Calculated properties

3R-WS2 in R3m, -2.4% uniaxial strain along [1-100], other dimensions held
functional: optB88-vdW
E_strain: 8.468 meV/atom
uniaxial tensile stress (negative in compression): -6.350 GPa

CdPtSn2O6 in Cmmm, +1.5% uniaxial strain along [001]
functional: MACE-MPA-0 (machine-learned potential)
E_strain: 1.567 meV/atom
uniaxial tensile stress (negative in compression): 2.529 GPa